DFT results

According to the study of adsorption in HSE06+D4 (starting from r2SCAN's structures), the (001) surface of Ca2TiPt7As3 (space group I-4m2) (slab: large) has a CO adsorption energy (HSE06+D4) of -2.234 eV.